Computed values

We ran r²SCAN+rVV10 on P42/nmc tetragonal ZrO$_{2}$, Pr on 6.25% of cation sites, compensating O vacancies on 1.56% of O sites (fully relaxed Zr$_{30}$Pr$_{2}$O$_{63}$ supercell, one special quasi-random structure) and found that its ρ is 6.123 g/cm^3 and its effective polar phonon frequency is 204 cm^-1.

When butylphosphonic acid adsorbed on methylated amorphous SiO2 (a model of SiOCH), with 2.8 Si-CH3 and 1.4 OH per nm² (1.45 nm² cell) is calculated with r²SCAN+rVV10 (remark: one patch of a glass that a learned potential made; the slab may have a lower form), the shortest distance from the molecule's O to the surface's H is 1.67 Å, the shortest distance from the molecule's H to the surface's O is 1.85 Å and the net Bader charge on the adsorbed molecule is 0.00 e.

When a single O$_{2}$ molecule in an interstitial position in amorphous 1:2 Ga-Zn oxide (void-adjacent site where it sits as triplet O$_{2}$ in charge state 0, neither O bonded to a metal) is calculated with HSE06 (remark: a learned potential made the glass; not checked against measurements, and a related check on crystals missed; one site in one model), the correlation energy U including structural relaxation is -0.13 eV.

We ran LC-ωPBE-D3(BJ)/SMD//B3LYP-D4 on the cleavage of the In–As bond by aqueous OH⁻ in the In(OH)$_{2}$(H$_{2}$O)-AsH$_{2}$ cluster model of InAs (reactants plus 3 explicit H2O, etchant conc. 1 M, hydrolysis route) (remark: this method missed its lab check; no saddle was found, so a constrained structure stands in for it; includes the metal's uptake of water; the metal may hold too few waters) and found that its Gibbs energy of the first transition state relative to the separated reactants (In-As breaks, 25 °C) is 71.6 kJ/mol.